VCrGe in Pnma | DFT (r2SCAN) | germanium 4p occupation number per atom: 3.2 | occupied Ge 4p band center relative to the Fermi level: -3.89 eV
La13Mg3 in Amm2 | DFT (r2SCAN) | lanthanum 5d occupation number per atom: 2.4 | occupied La 5d band center relative to the Fermi level: -0.92 eV | lanthanum 4f occupation number per atom: 0.1 | occupied La 4f band center relative to the Fermi level: -0.57 eV